Simulation summary

1. GaAl2As3 in Cmc21, (110) surface, 12.0 Å film: HSE06 hybrid DFT E_vac − E_CBM 3.6 eV
2. KGaSe2 in C2/c, (001) surface, 10.7 Å film: optB88-vdW E_vac − E_CBM 2.7 eV
3. Sr2Zn3O5 in Immm, (010) surface, 6.3 Å film: DFT (PBEsol) E_vac − E_CBM 3.1 eV
4. tetragonal CaMgP4Si2 (100) in No. 82, 12.6 Å film: TASK E_vac − E_CBM 4.1 eV
5. cubic AlH6LiRb2 (110) in No. 225, 8.4 Å film: DFT (PBEsol) E_vac − E_CBM 2.3 eV
6. Pb4SSe2Te in P4/mmm, (110) surface, 9.2 Å film: r2SCAN meta-GGA E_vac − E_CBM 3.7 eV
7. AuBr3K, (100) film, about 11 Å thick (on the ordered crystal's own axes), with I for the outermost Br: r2SCAN meta-GGA E_vac − E_CBM 5.0 eV
8. rhombohedral In5NP2Sb2 (11-20) in No. 160, 4.2 Å film: HSE06 hybrid DFT E_vac − E_CBM 3.5 eV
9. InAlAsSb in P3m1, (11-20) surface, 10.8 Å film: HSE06 hybrid DFT E_vac − E_CBM 3.7 eV
10. RbScS2 in R-3m, (11-20) surface, 9.5 Å film: DFT (PBEsol) E_vac − E_CBM 2.6 eV
11. trigonal Sb2Te3 in No. 164, sheet, 1 layer: rVV10 E_vac − E_CBM 4.5 eV
12. trigonal BaBeHP (11-20) in No. 156, 13.9 Å film: vdW-DF3-opt1 E_vac − E_CBM 2.5 eV